Calculated properties

Task: estimate the DFT-PBEsol result for La4IrRh3Au2 [Cm].
Answer: computed energy band gap 0.00 eV

Q: What does HSE06+D3 give for Te2PtS6 [C2/m] (+1.5% uniaxial deformation along [010])?
A: The computed energy band gap is 1.34 eV.